r2SCAN+U run on Ni2GaO5B ludwigite (201) surface finished: ionization potential (IP) = 5.66 eV
r2SCAN run on monoclinic yttrium scandium oxide YSc3O6 (30-1) surface [P2_1/m] finished: ionization potential (IP) = 6.22 eV
r2SCAN+rVV10 run on CuAu-I ordered InGaAs2 [P-4m2], (112) surface finished: ionization potential (IP) = 5.13 eV
r2SCAN run on monoclinic strontium yttrium niobium oxide Sr2YNbO6 (111) surface [P2_1/c] finished: ionization potential (IP) = 5.80 eV
r2SCAN run on orthorhombic lanthanum aluminum oxide La3AlO6 (110) surface [Cmc2_1] finished: ionization potential (IP) = 4.77 eV
r2SCAN run on tetragonal Nb2Bi2PbO9 (105) surface finished: ionization potential (IP) = 6.60 eV
r2SCAN run on trigonal magnesium cadmium oxide Mg2CdO3 (10-12) surface [P-3m1] finished: ionization potential (IP) = 5.26 eV
r2SCAN+D4 run on skippenite (Bi2TeSe2) [R-3m], (0001) surface finished: ionization potential (IP) = 5.90 eV
r2SCAN run on tetragonal strontium copper sulfide SrCu2S2 (100) surface [I4_1/amd] finished: ionization potential (IP) = 4.60 eV
r2SCAN run on orthorhombic magnesium tin oxide Mg3Sn2O7 (100) surface [Cmc2_1] finished: ionization potential (IP) = 5.82 eV
r2SCAN run on Cr2O3 [R-3c], (01-12) surface finished: ionization potential (IP) = 5.11 eV
r2SCAN run on trigonal magnesium zinc oxide Mg2ZnO3 (10-12) surface [P-3m1] finished: ionization potential (IP) = 5.21 eV
r2SCAN run on monoclinic Zn3TeS2 (010) surface [Cc] finished: ionization potential (IP) = 5.86 eV
r2SCAN run on rhombohedral strontium lutetium oxide Sr3Lu4O9 (02-27) surface [R32] finished: ionization potential (IP) = 3.81 eV